Calculated properties

formula  space group  method  remark  formation energy referenced to the R-3m phases of K3Ag3P2 and K3Ag3As2 [meV per atom]
rhombohedral K3Ag3AsP  R3m, rhombohedral  HSE06 hybrid DFT  doubtful: it includes the strain energy of another functional's geometry  0.944